First-principles data

Compound & System & Functional & Remark & Electronic reaction energy [eV] & Reaction free energy with each gas at 1 bar (200 °C) [eV] & Reaction free energy with each gas at 1 bar (300 °C) [eV] & Reaction free energy with each gas at 1 bar (400 °C) [eV] \\
\hline
reaction Cu(acac)2(g) + CH3CH2OH(g) → Cu(s) + 2 Hacac(g) + CH3CHO(g) & Hacac: acetylacetone (enol), acac: acetylacetonate & optB88-vdW//rev-vdW-DF2 & this method missed its lab check, putting depositions too far uphill & -0.23 & -1.18 & -1.34 & -1.51 \\
reaction Co(iPr-amd)2(g) + 2 SiH4(g) → CoSi2(s) + 6 C2H4(g) + 4 HCN(g) + 7 H2(g) & iPr-amd: N,N'-diisopropylacetamidinate & optB88-vdW//rev-vdW-DF2 & this method missed its lab check, putting depositions too far uphill & 9.93 & -1.49 & -3.52 & -5.56 \\